With LDA, we obtain for B2 TiRu a density of states N(E) averaged over approximately EF ± 0.4 eV of 0.318 states/eV per atom.
Calculations on CuIn2Sn2 (space group #15) with PBEsol yield a density of states N(E) averaged over approximately EF ± 0.4 eV of 0.427 states/eV per atom.
With PBEsol, we obtain for substitutional hafnium on the yttrium site (Hf_Y) in Y2IrNi (space group #225) (sublattice concentration 1/16) a density of states N(E) averaged over approximately EF ± 0.4 eV of 0.560 states/eV per atom.
Calculations on Au4In3Sb3 (space group #156) with PBEsol yield a density of states N(E) averaged over approximately EF ± 0.4 eV of 0.397 states/eV per atom.
With TM, we obtain for RuCo2Rh3Al6 (space group #25) a density of states N(E) averaged over approximately EF ± 0.4 eV of 0.280 states/eV per atom.
With r2SCAN+SOC, we obtain for a neutral missing iridium atom (V_Ir) (next to 1 Ir, 3 Mg and 8 Zn) in Mg2Ir3Zn6 (space group #12) (33 atoms per supercell) a density of states N(E) averaged over approximately EF ± 0.4 eV of 0.362 states/eV per atom.
With PBEsol, we obtain for neutral antisite nickel on the cobalt sublattice (Ni_Co) (next to 5 Co, 2 Fe and 5 Ni) in Fe2Co5Ni5 (space group #12) (36 atoms per supercell) a density of states N(E) averaged over approximately EF ± 0.4 eV of 1.049 states/eV per atom, a degree of spin polarisation around EF of -56.31 %, a net spin magnetization integrated over the cell of 48.77 μB and a max. atomic spin moment ms of 2.691 μB.
Calculations on Ba2SrAu3In9 (space group Fmm2) with PBEsol yield a density of states N(E) averaged over approximately EF ± 0.4 eV of 0.414 states/eV per atom and an enthalpy of mixing ΔH_mix from the I4mm end members BaAuIn3 and SrAuIn3 of 1.823 meV per atom.
With HSE06, we obtain for Mn6Co6WGe5 (space group #189) (two solute atoms far from each other) a density of states N(E) averaged over approximately EF ± 0.4 eV of 0.302 states/eV per atom, a degree of spin polarisation around EF of -25.51 % and a max. atomic spin moment ms of 3.700 μB.
With HSE06, we obtain for Ge substituting for Al (next to 4 Rh and 4 Ru) in Ru2Rh3CoAl6 (space group Fmmm) (1 in 12) (remark: doubtful) a density of states N(E) averaged over approximately EF ± 0.4 eV of 0.168 states/eV per atom.
With r2SCAN+rVV10, we obtain for substitutional zinc on the cobalt site (Zn_Co) in filled skutterudite Co4SnSb12 (sublattice concentration 1/8) a density of states N(E) averaged over approximately EF ± 0.4 eV of 0.372 states/eV per atom.
With vdW-DF-cx, we obtain for AgS2 (space group #205) a density of states N(E) averaged over approximately EF ± 0.4 eV of 0.476 states/eV per atom.